Calculated properties

Calculations on platinum triiodide (C2/c, monoclinic) with r2SCAN yield an electron effective mass of 0.40 electron masses.
With r2SCAN, we obtain for CsRb3Ge2Cl6Br2 (Amm2) (remark: doubtful) an electron effective mass of 0.26 electron masses.
With r2SCAN, we obtain for Mg2Hg2Zn3CdS8 (Pm, monoclinic) an electron effective mass of 0.17 electron masses.
With LMBJ, we obtain for chalcopyrite cadmium germanium arsenide an electron effective mass of 0.05 electron masses. As measured, CdGeAs2 (I-42d) has an electron mass of 0.035 m_e (chalcopyrite, 300 K).